Calculated properties

Compound & Space group & System & Theory & Remark & Result \\
\hline
Se-doped In2O3 (Ia-3, 9.5×10²⁰ cm⁻³, 3.12% of In sites substituted) & - & periodic array of neutral dopants, site beside 6 O, at the undoped r2SCAN lattice, site symmetry 1, no spin-orbit coupling & TASK on r2SCAN geometries & not checked against measurements; another form is close in energy, and other methods may prefer it & ratio of doped to pristine band group velocity at the Fermi level, with supercell folding corrected for 0.95; Fermi-surface spectral weight of the unfolded band 90 %; Se band character at EF 1.7 %; projected weight of the undoped band on the atom to be replaced, at the Fermi surface 1.7 % \\
monoclinic HfO2 & P21/c & C on O's site next to Sn on Hf's site, on the O site with 3 Hf neighbours at a mean 2.08 Å, net spin 1 μB at charge +1 and 2 μB at charge 0 & r2SCAN meta-GGA & one charge is never the lowest (negative U); the spin is unsure; the host also self-traps holes; such energies were too low in their lab check & Eem for hole capture at q = 0 (vertical, if radiative) 0.06 eV \\